[r2SCAN] orthorhombic InBe2SbN4 [#31]: bulk modulus B = 165 GPa
[r2SCAN] tetragonal SnCdRb2O4 [#82]: bulk modulus B = 45 GPa
[r2SCAN] Fe3Co4Ge [P4/mmm]: bulk modulus B = 200 GPa
[r2SCAN+U] Sr2Ti3O8 [C2/m]: bulk modulus B = 129 GPa
[r2SCAN] tetragonal Ga2FeSe4 [#111]: bulk modulus B = 47 GPa
[r2SCAN] cubic Hf3MgN4 [#221]: bulk modulus B = 259 GPa
[r2SCAN+U] monoclinic copper(II) fluoride: bulk modulus B = 92 GPa
[r2SCAN+rVV10] pyrite-type CdS2 [Pa-3]: bulk modulus B = 71 GPa
[r2SCAN] tetragonal Ga16Pd3Y4 [#123]: bulk modulus B = 91 GPa
[r2SCAN] cubic V3TiN4 [#221]: bulk modulus B = 281 GPa
[r2SCAN] rhombohedral Zr3Er5N8 [#166]: bulk modulus B = 215 GPa
[r2SCAN+rVV10] Ta4CoAs [I422]: bulk modulus B = 240 GPa
[r2SCAN+rVV10] wurtz-kesterite SnZnLi2Se4: bulk modulus B = 37 GPa
[r2SCAN] cubic Ga2Ni6Y3 [#229]: bulk modulus B = 112 GPa
[r2SCAN] cubic In2Sc6N [#225]: bulk modulus B = 81 GPa
[PBEsol] Sc5S7 [C2/m]: bulk modulus B = 92 GPa
[r2SCAN] fergusonite lanthanum niobate [#15]: bulk modulus B = 103 GPa [lab value: bulk modulus 111 GPa]
[r2SCAN+rVV10] monoclinic Ta2AgTe4 [#6]: bulk modulus B = 59 GPa
[r2SCAN+U] CaLa2Cu2O6 [I4/mmm]: bulk modulus B = 145 GPa
[r2SCAN] Ba6O5 [C2/m]: bulk modulus B = 52 GPa
[r2SCAN] tetragonal Ni13Fe3 [#123]: bulk modulus B = 212 GPa
[r2SCAN+U] PrVO3 [P21/c]: bulk modulus B = 183 GPa
[PBEsol] L12 Ni3Ge: bulk modulus B = 219 GPa
[r2SCAN] antifluorite lithium telluride: bulk modulus B = 27 GPa